Simulation summary

Formula  Symmetry  System  Theory  Remark  Result
triclinic Sn2Si5CGe6  P1  Cu_i⁰, 28-atom cell, chemical potentials of the pure elements  MACE-MPA-0 (machine-learned potential)  -  formation enthalpy 0.11 eV
W2C  -  (11-20) thin film, thickness: approx. 10 Å  GGA-PBEsol  -  calculated energy gap 0.00 eV
tetragonal Al4CoRu3  P4/mmm  Pt_Co, 1 out of 4  GGA-PBEsol  -  ΔE_sub -1.15 eV
melilite-type Y2Be2SiO7(100) surface  -  10.9 Å thick film  HSE  -  IP 6.81 eV
monoclinic GaMoO3(001) surface  C2/c  7.8 Å thick film  N12  not the ground state  magnetic moment 0.27 μ_B/atom
tetragonal GaNi2O4  I41/amd  Co_Ni, 1 out of 8  r²SCAN  doubtful  electronic density of states near the Fermi level (within about 0.4 eV) 0.356 states/eV per atom; spin polarization near the Fermi level 87.03 %; total spin moment per cell 11 Bohr magnetons; max. atomic spin moment m_s 1.463 Bohr magnetons
Ba2TaAs3  Cmcm  (100) surface, 6.4 Å film  r²SCAN  -  average nearest-neighbor distance ⟨d_NN⟩ 2.769 Å; film thickness (nucleus to nucleus) 4.042 Å; minimum atomic pair distance r_min 2.511 Å
monoclinic AlAu6Pd2(100) surface  C2/m  21.1 Å thick film  HISS  -  E_vac − E_F 4.89 eV
Ta7Mo5  Cmmm  -  r²SCAN  -  electronic density of states near the Fermi level (within about 0.4 eV) 0.801 states/eV per atom
monoclinic Sn2Cu2Au3Ag  Pm  -  GGA-PBEsol  -  electronic density of states near the Fermi level (within about 0.4 eV) 0.337 states/eV per atom
tetragonal WTa2Si2(101) surface  P4/mbm  12.4 Å thick film  r2SCAN+SOC  -  E_vac − E_F 4.09 eV
trigonal Mo2WS3Se3  P3m1  V_Se⁰ (site 2 of 3), 36-atom simulation cell  HSE06+D3(BJ)  -  calculated largest energy gap near the Fermi level 0.672 eV; calculated ε(lowest unoccupied) − ε(highest occupied) 0.672 eV
1T-VTe2  P-3m1  Sb_V, 1 out of 9  BEEF-vdW  -  electronic density of states near the Fermi level (within about 0.4 eV) 0.757 states/eV per atom; spin polarization near the Fermi level 49.60 %; total spin moment per cell 11.21 Bohr magnetons; max. atomic spin moment m_s 1.570 Bohr magnetons
orthorhombic ZnBeS2(100) surface  Pna21  6.2 Å thick film  HISS  -  IP 7.33 eV
tetragonal VSi2  I4/mmm  neutral vanadium on the silicon site, supercell of 27 atoms, under vanadium-rich conditions  OFR2  doubtful: it includes the strain energy of another functional's geometry  formation enthalpy 0.30 eV
Pt2CuAl  P4/mmm  Sb substituting for Cu, 1 in 8  HSE  -  electronic density of states near the Fermi level (within about 0.4 eV) 0.207 states/eV per atom